Formula & Symmetry & System & Functional & Average lattice thermal conductivity at 300 K (r2SCAN) [W/mK] & Lowest directional κL at 300 K (r2SCAN, phonon BTE) [W/mK] & κL,max/κL,min at 300 K (r2SCAN, BTE) & Average relative linewidth ⟨Γ/ω⟩ at 300 K from the r2SCAN phonon Boltzmann equation [%] & Wave-like tunneling fraction of the lattice thermal conductivity at 300 K from the Boltzmann transport equation with r2SCAN [%] \\
\hline
Cs2Li2SnO4 & P-1 & temperature: 300 & Boltzmann equation in r2SCAN & 0.86 & 0.74 & 1.32 & 5.60 & 33.00 \\
delafossite AgScO2 & R-3m & temperature: 300 & Boltzmann equation in r2SCAN & 23.9 & 21.43 & 1.35 & 3.62 & 0.75 \\
LaCsSiO4 & P212121 & temperature: 300 & Boltzmann equation in r2SCAN & 0.77 & 0.74 & 1.08 & 5.00 & 42.00 \\
ScYH2O2 & I-42d & temperature: 300 & Boltzmann equation in r2SCAN & 11.7 & 11.31 & 1.09 & 1.93 & 3.46 \\